Simulation summary

compound, space group, functional, result
MoWCoNi2Si4, Cm, PBEsol, bulk modulus 196 GPa
BaPb4Se5, Immm, HSE06, theoretical smallest direct gap 1.522 eV